crystal & case & functional & remark & result \\
\hline
near-interfacial V_O defect with one N atom added, a-Al$_2$O$_3$ on a-In$_3$GaZn$_2$O$_8$ & z = 0.4 Å into amorphous Al$_2$O$_3$, with z = 0 at interface 1 & HISS & one site in one model; the same calculation in HSE06 missed its lab check & (+2/+1) charge transition level above the VBM of amorphous In$_3$GaZn$_2$O$_8$ 2.01 eV; (+1/-1) charge transition level above the VBM of amorphous In$_3$GaZn$_2$O$_8$ 2.01 eV \\
O_i near the a-HfO$_2$/a-In$_3$GaZn$_2$O$_8$ interface & 5.8 Å into the amorphous In3GaZn2O8 from interface 2, bonded to 1 O at charge +2, bonded to 1 Ga + 2 In + 1 Zn at charge -2 & HSE06 & one site in one model; a metastable level; the glass itself may hold the carrier; includes a wider rearrangement of the stack; the defect moves or rebonds away from this site; not converged with the cell's size; this method missed its lab check & (+2/+1) charge transition level above the VBM of amorphous In$_3$GaZn$_2$O$_8$ 1.56 eV; E$_c$ − E(+2/+1), amorphous In$_3$GaZn$_2$O$_8$ 0.71 eV; (+2/+1) charge transition level above the VBM of amorphous HfO$_2$ 1.75 eV; E$_c$ − E(+2/+1), amorphous HfO$_2$ 3.81 eV \\